[r²SCAN] V8Cr2Ir (C2/m): C46 = -39.5 GPa
[r²SCAN] Mn(O2)2 (P2/m): C44 = 33.9 GPa, C55 = 37.6 GPa, C66 = 25.2 GPa, C15 = -15.9 GPa, C25 = 0.2 GPa, C35 = 12.4 GPa
[r2SCAN+U] Fe3O2(PO4)2 (P21/c): C11 = 189 GPa, C12 = 87.5 GPa, C13 = 99.3 GPa, C22 = 124 GPa, C23 = 91.0 GPa, C33 = 183 GPa
[r²SCAN] La2NiIr3Ga4 (P-4m2): C11 = 174 GPa, C12 = 99.3 GPa, C13 = 123 GPa, C33 = 178 GPa, C44 = 40.6 GPa, C66 = 20.9 GPa
[r²SCAN] NiRu3Al4 (Pmmm): C44 = 111 GPa, C55 = 134 GPa, C66 = 137 GPa
[r2SCAN+rVV10] PdTi2S6 (P-1): C45 = 0.8 GPa, C46 = 2.8 GPa, C56 = 2.3 GPa
[r²SCAN] CaNiCu (Cm): C44 = 60.9 GPa, C55 = 20.3 GPa, C66 = 20.7 GPa, C15 = 0.7 GPa, C25 = 2.0 GPa, C35 = 4.6 GPa
[r2SCAN+rVV10] C8H12CdN10O2 (Cc): C46 = 2.9 GPa
[r²SCAN] Ca3Zn3Al (C2/m): C46 = 3.5 GPa
[r²SCAN] Nb3Au2 (I4/mmm): C11 = 278 GPa, C12 = 125 GPa, C13 = 146 GPa, C33 = 302 GPa, C44 = 80.2 GPa, C66 = 4.6 GPa
[r²SCAN] Sr3PtGa3 (C2/m): C46 = 6.8 GPa
[r²SCAN] Ba2SrIn2 (C2/m): C11 = 32.2 GPa, C12 = 12.2 GPa, C13 = 14.8 GPa, C22 = 42.7 GPa, C23 = 9.7 GPa, C33 = 41.9 GPa
[r2SCAN+rVV10] Sr2ZnSbAs (Cmc21): C44 = 23.3 GPa, C55 = 28.2 GPa, C66 = 33.0 GPa
[r²SCAN] CrVO4-type InPO4: C44 = 61.8 GPa, C55 = 73.0 GPa, C66 = 45.6 GPa
[r2SCAN+rVV10] MoO2F2 (Pmc21) (remark: elastically unstable): C44 = 20.3 GPa, C55 = -1.1 GPa, C66 = -1.1 GPa
[r²SCAN] BaLa8Ir4 (C2/m): C46 = 2.0 GPa
[r²SCAN] FeB-type YPt: C11 = 129 GPa, C12 = 97.3 GPa, C13 = 77.5 GPa, C22 = 157 GPa, C23 = 109 GPa, C33 = 164 GPa
[r2SCAN+rVV10] Ta2NbS6 (C2/m): C44 = 40.7 GPa, C55 = 47.1 GPa, C66 = 30.8 GPa, C15 = 21.1 GPa, C25 = 10.6 GPa, C35 = 37.5 GPa
[r2SCAN+rVV10] Eu4As2O (I4/mmm): C11 = 132 GPa, C12 = 21.8 GPa, C13 = 28.0 GPa, C33 = 114 GPa, C44 = 27.5 GPa, C66 = 33.0 GPa
[r²SCAN] Ag12ZnSn3 (P4/mmm): C11 = 111 GPa, C12 = 75.5 GPa, C13 = 86.3 GPa, C33 = 104 GPa, C44 = 34.2 GPa, C66 = 27.8 GPa
[r²SCAN] MgAlCrS4 (Imma): C44 = 53.5 GPa, C55 = 55.6 GPa, C66 = 22.3 GPa
[r²SCAN] SmPdSn (Pnma): C44 = 44.7 GPa, C55 = 40.8 GPa, C66 = 38.7 GPa
[r²SCAN] RbSb(AsO4)2 (P-3): C11 = 84.7 GPa, C12 = 11.6 GPa, C13 = 13.9 GPa, C33 = 26.9 GPa, C44 = 18.9 GPa, C14 = 1.5 GPa
[r2SCAN+rVV10] AsTeSe2 (P1): C45 = 5.7 GPa, C46 = 1.7 GPa, C56 = 1.8 GPa
[r2SCAN+rVV10] C14H11LiO4 (P-1): C45 = 0.3 GPa, C46 = 1.1 GPa, C56 = -0.9 GPa
[r²SCAN] CaZn2TeO6 (R3): C15 = 19.3 GPa
[r2SCAN+U] ZnV4(PO4)6 (P-1): C11 = 300 GPa, C12 = 50.7 GPa, C13 = 77.8 GPa, C22 = 133 GPa, C23 = 64.1 GPa, C33 = 205 GPa
[r²SCAN] Y2MgGe2 (P4/mbm): C11 = 134 GPa, C12 = 43.3 GPa, C13 = 50.7 GPa, C33 = 144 GPa, C44 = 78.7 GPa, C66 = 70.3 GPa
[r²SCAN] Sc12MgAl3 (P4/mmm): C11 = 99.8 GPa, C12 = 43.8 GPa, C13 = 41.8 GPa, C33 = 102 GPa, C44 = 51.2 GPa, C66 = 53.7 GPa
[r²SCAN] MgZr2Ni9 (P4/mmm): C11 = 259 GPa, C12 = 132 GPa, C13 = 132 GPa, C33 = 249 GPa, C44 = 108 GPa, C66 = 106 GPa
[r2SCAN+rVV10] C23H30O9 (P1): C45 = -1.4 GPa, C46 = 0.0 GPa, C56 = -0.2 GPa
[r²SCAN] SrCoIrSi2 (I-4m2): C11 = 247 GPa, C12 = 83.4 GPa, C13 = 52.8 GPa, C33 = 85.4 GPa, C44 = 87.5 GPa, C66 = 107 GPa